According to PBE+D3(BJ), W4S3Se5 (space group Cm) (-3% uniaxial strain along [010]) has a lattice parameter a of 25.83 Å, a b of 3.133 Å, a c lattice constant of 5.617 Å, a mass density of 9.164 g/cm³, an avg. NN distance rNN of 2.450 Å and a minimum distance from Se to its nearest neighbors of 2.512 Å.
At the PBEsol level, 10H-carborundum (space group P3m1) shows a lattice parameter a of 3.078 Å, a c lattice constant of 25.18 Å, a mass density of 3.223 g/cm³, an avg. NN distance rNN of 1.885 Å, a minimum distance from Si to its nearest neighbors of 1.884 Å and a largest Si–ligand distance in the first coordination shell of 1.894 Å. Measurements on SiC (P3m1) find a = 3.08, c = 25.18 Å (10H). Measurements on SiC (alpha, P63mc) find a density of 3.15 g/cm³ (single crystal, whisker, from specific gravity).